Formula, Symmetry, System, Functional, Volume per atom [Å³ per atom]
rhombohedral Tl₄CdP₄S, R3m, at a pressure of 1.5 GPa, optB86b-vdW, 26.8